Within r²SCAN+rVV10, melt-quenched amorphous Si0.95Al0.05O0.07N1.27 (remark: a learned potential made the glass) is found to have a Cahill-Pohl minimum thermal conductivity at 300 K of 1.6 W/(m K), a Cahill-Pohl minimum thermal conductivity at high temperature of 2.4 W/(m K), a longitudinal speed of sound of 10.0 km/s and a transverse speed of sound of 5.82 km/s.
melt-quenched amorphous HfO2–ZrO2–Y2O3 (48.4 mol% HfO2, 41.8 mol% ZrO2, 9.9 mol% Y2O3) was studied in r²SCAN+rVV10 (remark: a learned potential made the glass), where its density equals 7.23 g/cm³.